a-SiO2 (4.1 OH/nm²), reaction O-H* + SiH(NMe2)3 → O-SiH(NMe2)2* + HNMe2 (SiH(NMe2)3 = tris(dimethylamino)silane) at a full inhibitor layer of (dimethylamino)trimethylsilane (bound by SiMe3(NMe2) + H* → SiC3H9* + C2H7N; 2.8 per nm²), 1.45 nm² slab cell, gas phase at 10 Pa by transition-state theory on optB88-vdW//r2SCAN+rVV10 (remark: not checked against measurements; a higher saddle may lie on the way; an unconfirmed saddle; one patch of a glass that a learned potential made; the by-product is still bonded; the slab has a lower form; with estimated vibrations) => log10(r_net / s⁻¹) per site at 150 °C, competing reactions neglected -20.6, log10(r_net / s⁻¹) per site at 250 °C, competing reactions neglected -17.3, log10(r_net / s⁻¹) per site at 350 °C, competing reactions neglected -15.1